First-principles data

formula; symmetry; system; method; result
Ni2RhZn4; I4/mmm; -; DFT (r2SCAN); "unscreened Drude plasma frequency ħω_p 4.74 eV; smallest eigenvalue of the unscreened plasma frequency tensor 3.98 eV; lowest bulk plasmon energy 13.38 eV; Q_LSP (−ε′/ε″) at 633 nm 0.52; fraction of incident sunlight absorbed by an opaque specimen 38 %; T_vis of a 10 nm film 31 %"
GaP₃O₉ (gallium metaphosphate); No. 9; -; r2SCAN shifted to the HSE06 gap; "direct absorption onset at α = 1 μm⁻¹ 7.84 eV; theoretical excess of the optical onset over the energy gap 0.58 eV; direct absorption onset at α = 10 μm⁻¹ 8.70 eV; direct optical absorption coefficient α at λ = 589 nm 0.00 per μm; limiting efficiency of a 0.5-micrometre-thick solar cell based on the direct absorption spectrum 0.0 %"
C12H10CdCl2N2O6; P21/c; -; r2SCAN+rVV10; "conduction-band mass along the layers 7.1 mₑ; me* (DOS) 5.4 mₑ; effective DOS Nc (T = 300 K) 3.2e+20 per cm³; energy offset of the second conduction band from the first 0.00 eV; effective mass of holes 2.2 mₑ; in-plane effective mass of holes 1.5 mₑ"
In2GaCrCl6; R-3; -; r2SCAN+U+rVV10; net spin moment 0.00 μ_B/atom
La4Zn3Si; P4/mmm; -; DFT (r2SCAN); "unscreened Drude plasma frequency ħω_p 2.69 eV; smallest eigenvalue of the unscreened plasma frequency tensor 2.40 eV; lowest bulk plasmon energy 11.93 eV; Q_LSP (−ε′/ε″) at 633 nm 0.15; fraction of incident sunlight absorbed by an opaque specimen 39 %; T_vis of a 10 nm film 22 %"
Al₂Cs₂GeSi; No. 99; -; DFT (r2SCAN); volume 29.5 Å3/atom
Ti3VTe8; R-3m; -; r2SCAN+rVV10; "V-projected spin moment magnitude from a calculation with spin-orbit coupling 1.78 μB; net spin magnetic moment including spin–orbit interaction 1.64 μB per formula unit"
AlTc₂; No. 139; -; DFT (r2SCAN); average interband ε₂ between 800 and 2500 nm 12
ReV₂; No. 139; -; DFT (r2SCAN); "volume-normalized absorption cross section of a small nanosphere in water (400–700 nm) 9.3 μm²/μm³; volume-normalized absorption cross section of a small nanosphere in water (700–1350 nm) 4.0 μm²/μm³"
Ba5P5Br3; C2/m; -; r2SCAN+rVV10; "mean Bader charge on barium atoms 1.41 e; mean Bader charge on phosphorus atoms -0.92 e; mean Bader charge on bromine atoms -0.82 e"
C₁₀H₈HgI₂N₂S₂; No. 15; -; hybrid DFT (HSE06); "theoretical minimum vertical gap between the valence and conduction bands 3.99 eV; theoretical band gap including spin-orbit coupling 3.81 eV; theoretical spin-orbit-corrected direct band-gap energy 3.84 eV"
Au₃Ti₄V; No. 123; -; DFT (r2SCAN); "avg. Bader vol. (Ti) 11.4 Å³; avg. Bader vol. (V) 16.2 Å³; avg. Bader vol. (Au) 23.5 Å³"
Al₄Si₂Sr₃; No. 12; -; DFT (r2SCAN); "elastic constant C11 87.4 GPa; elastic constant C12 24.6 GPa; elastic constant C13 26.0 GPa; elastic constant C22 133 GPa; elastic constant C23 30.1 GPa; elastic constant C33 104 GPa"
Cl₆CsNaRu; No. 5; 99Ru Mössbauer parameters; r2SCAN+rVV10; "isomer shift at Ru nuclei with respect to a metallic Ru absorber -0.38 mm/s; eQV_zz(Ru) 1.57 mm/s; EFG tensor eigenvalue Vzz for Ru 20.3 ×10²¹ V/m²; asymmetry parameter of the electric field gradient at Ru 0.55"
Ta2WRu; Fm-3m; -; DFT (r2SCAN); heat of formation -0.32 eV/atom
Hf3Pd4In2; P-3m1; -; DFT (r2SCAN); volume 18.0 Å3/atom